First-principles data

PBEsol ΔSCF on r²SCAN+rVV10 geometries predicts that a Ti atom (in Cl2Ti; bonded to 2 Cl, and to 4 W of the surface) of reacted TiCl4 (split into Cl2Ti (on W) and 2 × Cl (on W)) on W(110) (clean surface) (coverage 0.88 per nm²) (remark: not checked against measurements; other products may be lower; less sure for a transition metal in a compound) has a ΔE<sub>B</sub>(Ti 2p3/2) relative to Ti bound to 4 Cl in TiCl<sub>4</sub>(g), with the adsorbate-free work function φ added to the Fermi-referenced E<sub>B</sub> of -5.52 eV.
rev-vdW-DF2//r²SCAN+rVV10 gives the reaction Cl(g) → Cl(surface) on Cl adsorbed on clean RuAl(110), coverage 4.0 nm⁻² (1.00 nm² cell) (remark: r2SCAN+rVV10 missed its lab check; r2SCAN+rVV10's magnetism here may be an artefact) a mean reaction energy between zero coverage and this coverage of -3.69 eV.
r²SCAN-D4//ωB97X-D3(BJ) predicts that the gas-phase dissociative ionization e⁻ + GeMe3(OSiMe3) → GeMe2(OSiMe3) + CH3⁺ + 2 e⁻ (remark: not checked against measurements) has a 0 K thermochemical threshold energy of 13.31 eV.
detailed balance with unit sticking on optB88-vdW//rev-vdW-DF2 predicts that PH<sub>3</sub> on Si-terminated tetragonal MoSi<sub>2</sub>(112) (remark: the same calculation in rev-vdW-DF2 missed its lab check on binding energies) has a log10 of the desorption rate constant in s⁻¹ at 200 °C of 9.7, a log10 of the desorption rate constant in s⁻¹ at 300 °C of 10.6 and a log10 of the desorption rate constant in s⁻¹ at 400 °C of 11.2.
DFT (r2SCAN) gives B on C's site next to interstitial H in C in Fd-3m (in its lowest form at each charge) a lowest eigenvalue of the elastic dipole tensor in charge state 0 (positive for lattice expansion) of 9.2 eV, an intermediate eigenvalue of the elastic dipole tensor in charge state 0 (positive for lattice expansion) of 10.7 eV and an elastic dipole tensor, max. principal value (q = 0, > 0 for expansion) of 17.5 eV.
DFT (PBEsol) gives Si-doped anatase TiO<sub>2</sub> (2 Si replacing Ti per 8 f.u.) (one quasi-random cell, stress-free) (remark: the same calculation in r2SCAN+rVV10 missed its lab check; these methods wrongly put other TiO2 phases below rutile) an energy relative to rutile of -37.4 meV per formula unit.
optB88-vdW//rev-vdW-DF2 gives the reaction CH3C(CH2)CH3* → CH3C(CH2)CH2* + H* on Cu(111) (remark: the same calculation in rev-vdW-DF2 missed its lab check) a reaction barrier measured from the adsorbed reactant of 1.19 eV and a transition-state energy relative to the gas-phase reactant of 0.59 eV.
DFT (PBEsol) gives Lu,Ta-codoped polar orthorhombic Hf<sub>0.5</sub>Zr<sub>0.5</sub>O<sub>2</sub> (Pca2₁) with 12.5% Lu and 12.5% Ta on the cation sites (stress-free, one quasi-random Hf12Zr12Lu4Ta4O64 cell, uniform polarization reversal through the tetragonal structure) (remark: the same calculation in r2SCAN+rVV10 missed its lab check; real films switch at far lower fields) an intrinsic E<sub>c</sub> from the steepest slope of the path (forward) of 13.4 MV/cm and a backward-switching intrinsic E<sub>c</sub>, from the steepest gradient of the energy–polarization path of 14.0 MV/cm.
rev-vdW-DF2//r²SCAN+rVV10 predicts that a neutral O atom on N's site in adsorbate-free GaN(10-10) at an in-plane lattice strain of −3.0% (1.24 nm² cell) (remark: r2SCAN+rVV10 missed its lab check; the reference has a trapped carrier, so it depends on that one's depth) has a segregation energy from the sixth atomic layer to the top atomic layer, negative if favourable of -1.73 eV and a segregation energy from the sixth to the fourth atomic layer, negative if favourable of -0.20 eV.
r²SCAN+rVV10 gives MeOH adsorbed on α-cristobalite SiO2(101) with 2.4 OSiMe3 and 2.4 OH per nm² (coverage 0.61 per nm², intact) (remark: one of several forms of this termination) an O-H(surf)···O hydrogen bond length (shortest, H···O) of 1.71 Å, a largest adsorption-induced change in O-H bond length of 0.008 Å, a largest adsorption-induced change in C-O bond length of 0.007 Å and a largest adsorption-induced change in C-H bond length of -0.006 Å.
HSE06-D3//r²SCAN+rVV10 gives AlMe2Cl adsorbed on aminated monoclinic HfO2(001), with 3.8 bridging NH2 and 3.8 bridging OH per nm² (coverage 0.95 per nm², intact) (remark: not checked against measurements; the surface is metastable, as it has a lower form) an energy of adsorption from one-half of an isolated [(CH3)2AlCl]2 molecule of -1.54 eV.
PBEsol on r²SCAN+rVV10 geometries predicts that RP Sr<sub>4</sub>Ti<sub>3</sub>O<sub>10</sub> ((001) film clamped to the lattice of SrMoO3, space group Aea2, the ideal Ruddlesden-Popper cell's axes a ≤ b) (remark: not checked against measurements; its symmetry isn't settled) has a mean Born effective charge Z*<sub>aa</sub> of O of -2.94 e, a mean O BEC along b of -2.94 e and an average dynamical effective charge of oxygen in the c direction of -2.94 e.
DFT (r2SCAN) gives an In atom (neighbours O at 2.01, 2.12, 2.17 and 2.59 Å; H at 1.69 Å; nearest metal Ga at 3.07 Å; 1.7 Å from the defect) at an O vacancy holding two H (charge 0; as two H on metals; the missing O was bonded to 2 In and 1 Ga; nearest metals In at 1.8 Å, Ga at 1.8 Å, In at 2.3 Å, Ga at 3.1 Å and Ga at 3.2 Å) in non-crystalline In–Ga–Zn oxide with [In]:[Ga]:[Zn] = 1:3:2 (remark: such values missed their lab check, which had only other elements; a learned potential made the glass) a ¹¹⁵In nuclear quadrupole coupling constant (C_Q) of -476 MHz and an electric field gradient asymmetry parameter of 0.21.
ωB97M-V//ωB97X-D3(BJ) predicts that gaseous ZnMe(OCH2CF3) (name: methyl(2,2,2-trifluoroethoxo)zinc) has an O(2p) character of the hole left by vertical ionisation of 77 %, a H(1s) character of the hole left by vertical ionisation of 11 %, a C(2p) character of the hole left by vertical ionisation of 5 % and an RMS radius of the orbital vacated by vertical ionization of 1.4 Å.
optB88-vdW//rev-vdW-DF2 predicts that Al(iPr-amd)I2 adsorbed on Al/Co-terminated CoAl(110) (iPr-amd: N,N'-diisopropylacetamidinate) (remark: the same calculation in rev-vdW-DF2 missed its lab check; an adsorbate has partly split) has an adsorption energy ΔE<sub>ads</sub> (exothermic negative) of -3.50 eV and a ΔE<sub>form</sub>, energy zero set by solid Al and CH<sub>4</sub>, NH<sub>3</sub>, HI and H<sub>2</sub> gases of -0.61 eV.
hybrid DFT (HSE06) predicts that Pt<sub>Ga</sub> in InGaZnO<sub>4</sub> in P2/m, monoclinic (with its cations ordered, net spin 0 μB at charge +1 and 1 μB at charge 0) has a ΔQ (+1/0) of 2.21 amu^½ Å and a largest atomic displacement between the +1 and 0 charge states of 0.22 Å.
hybrid DFT (HSE06) gives interstitial Au in alpha-Si3N4 in P31c (remark: a lower state may be missing; spin-orbit coupling matters here, and is left out; less sure for a partly filled d or f shell; a charge may not be stable; an unsure finite-size correction; the carriers may be the host's own; the host's gap may be too narrow; this method missed its lab check) an ε(5−/3−) − E<sub>v</sub> of 5.93 eV and an E<sub>c</sub> − ε(5−/3−) of 0.20 eV.
DFT (r2SCAN) gives an O atom (bonded to 4 In; to 5 In without the defect; 3.53 Å from the defect) at an O vacancy holding one H (charge +1; as H on metal; the missing O was bonded to 3 In and 1 Zn; nearest metals In at 2.0 Å, Zn at 2.5 Å, In at 2.6 Å, In at 2.8 Å and In at 3.0 Å) in In-Zn-O in the amorphous phase (In:Zn at. ratio 5:1) (remark: not checked against measurements; a learned potential made the glass; without the cell's charged background, about 0.2 eV higher per unit of positive charge; with the core hole its sign may differ) an O 1s BE shift (initial state only) vs. mean O BE of the defect-free film of 0.01 eV and an O 1s binding energy shift without final-state effects, relative to the same atom in the absence of the defect of 0.01 eV.
r²SCAN-D4//ωB97X-D3(BJ) predicts that gaseous MgMe(OH) (name: hydroxo(methyl)magnesium) (remark: not checked against measurements) has a vertical ionization energy of 9.27 eV, an adiabatic ionization potential of 8.77 eV, an EA (adiabatic) of 0.29 eV and a vertical photodetachment energy of the anion of 0.69 eV.
HSE06 on r²SCAN+rVV10 geometries predicts that Hf-doped SrTiO<sub>3</sub> perovskite (1 Hf replacing Ti per 4 f.u.) ((110) film at -2% biaxial strain, space group P1) (remark: not checked against measurements; for one orientation of the dopants) has a calculated E<sub>gap</sub> of 3.90 eV.
a collision-limit estimate on ωB97M(2)//PBE0-D3(BJ) gives the gas-phase reaction HfF4(OH2) → HfF4 + H2O (remark: not checked against measurements) an upper-limit estimate of log10(k<sub>∞</sub> / s⁻¹) at T = 200 °C of 8.1, an upper-limit estimate of log10(k<sub>∞</sub> / s⁻¹) at T = 300 °C of 9.5 and an upper-limit estimate of log10(k<sub>∞</sub> / s⁻¹) at T = 400 °C of 10.4.
ωB97M-V//ωB97X-D3(BJ) predicts that gaseous MoCl3(PMe3)⁺ (triplet, cation of: trichloro(trimethylphosphine)molybdenum) (remark: the singlet is spin-contaminated, so the true gap is probably about twice this) has a triplet-to-singlet electronic energy change of 0.35 eV.
harmonic transition-state theory on RPBE//rev-vdW-DF2 predicts that the loss of one Cl atom from adsorbed AlCl2I to the Al/Sc-terminated Al3Sc(111) surface, leaving AlClI* and Cl* has a log10 k<sub>fwd</sub> (s⁻¹) at 200 °C of 8.9, a log10 k<sub>fwd</sub> (s⁻¹) at 300 °C of 9.6, a log10 k<sub>fwd</sub> (s⁻¹) at 400 °C of 10.1, a log10 of the reverse rate coefficient in s⁻¹ per surface site at 300 °C, for unit coverages of the reacting species of 9.4 and a log10 of the reaction probability per gas-surface collision at 300 °C of 0.0.
LAK on r²SCAN geometries predicts that an O atom (bonded to 4 Ga; to 2 Ga without the defect; 3.82 Å from the defect) at interstitial H (charge -1; as H on metal; nearest metals Ga at 1.6 Å, Ga at 1.9 Å, Ga at 2.6 Å, Zn at 2.7 Å and Zn at 3.2 Å) in amorphous Ga-Zn oxide (Ga:Zn = 2:1) (remark: such values missed their lab check; a learned potential made the glass; usually not the lowest form at this charge) has an oxygen-17 quadrupolar coupling C_Q of 3.16 MHz.
optB88-vdW//rev-vdW-DF2 gives SiCl2 adsorbed on Sc/Si-terminated ScSi(010) (axes c < a < b) (remark: the same calculation in rev-vdW-DF2 missed its lab check on binding energies) a Gibbs adsorption energy within the harmonic approximation at 200 °C and 10 Pa of -2.01 eV, a Gibbs adsorption energy within the harmonic approximation at 300 °C and 10 Pa of -1.76 eV and a Gibbs adsorption energy within the harmonic approximation at 400 °C and 10 Pa of -1.51 eV.
r²SCAN + transition-state theory gives interstitial H in amorphous Ga-Zn oxide (Ga:Zn = 1:1) (162-atom sample no. 8) (remark: a learned potential made the glass; the activation energy is too high, to judge by measurements) a base-10 logarithm of the defect diffusivity in cm²/s at 100 °C, Fermi energy at the conduction band edge, with trapping at charge -1 of -15.7, a base-10 logarithm of the defect diffusivity in cm²/s at 200 °C, Fermi energy at the conduction band edge, with trapping at charge -1 of -12.8, a base-10 logarithm of the defect diffusivity in cm²/s at 300 °C, Fermi energy at the conduction band edge, with trapping at charge -1 of -11.0 and a base-10 logarithm of the defect diffusivity in cm²/s at 400 °C, Fermi energy at the conduction band edge, with trapping at charge -1 of -9.7.
optB88-vdW//rev-vdW-DF2 predicts that the dissociation of adsorbed CH<sub>3</sub>CCHC(CH<sub>2</sub>)O into adsorbed CH<sub>3</sub>CCHCCH<sub>2</sub> and O on the Ni/Si-terminated NiSi(111) surface (remark: the same calculation in rev-vdW-DF2 missed its lab check) has a reaction barrier measured from the adsorbed reactant of 1.05 eV.
ωB97X-D3(BJ) gives gaseous InMe3(PH3)⁺ (doublet, cation of: trimethyl(phosphine)indium) a vibrational zero-point energy of 3.586 eV.
r²SCAN with semicore states predicts that an In atom (bonded to 5 O at 2.06 to 2.30 Å) in non-crystalline In–Ga–Zn oxide with [In]:[Ga]:[Zn] = 3:1:2 (defect-free, quenched sample 3) (remark: such values missed their lab check, which had only other elements; a learned potential made the glass) has a ¹¹⁵In nuclear quadrupole coupling constant (C_Q) of 183 MHz.
scalar-relativistic Hartree-Fock gives the S–Ti pair (neutral atoms, isolated) (lowest electronic state found, relative to the separate atoms) (remark: not checked against measurements) an interaction potential at an internuclear distance of 1.6 Å of 4.497 eV and an interaction potential at an internuclear distance of 1.8 Å of 0.017 eV.
transition-state theory on RPBE with r²SCAN+rVV10's prefactor predicts that an isolated Mo adatom on Rh(100) (remark: the same calculation in r2SCAN+rVV10 missed its lab check on barriers; the prefactor is assumed, and may be tenfold off) has an atomic exchange rate per path, adatom with surface atom, at 25 °C of 0.059 s⁻¹, an atomic exchange rate per path, adatom with surface atom, at 100 °C of 35 s⁻¹, an atomic exchange rate per path, adatom with surface atom, at 250 °C of 50000 s⁻¹ and an atomic exchange rate per path, adatom with surface atom, at 400 °C of 2.8e+06 s⁻¹.
PBE0-D3(BJ)/SMD//B3LYP-D4 gives Si-H bond cleavage in Si(GeH<sub>3</sub>)<sub>3</sub>-H (SiGe cluster model) by aqueous HF (3 further explicit waters, etchant at 1 mol/L, associative path) (remark: this method missed its lab check; in ωB97M-V/SMD it lies below a neighboring minimum, so is no barrier from that side) a Gibbs free energy of the first transition state (Si-F bond formation and 2 H transfers) relative to the separated reactants at 25 °C of 78.4 kJ mol⁻¹.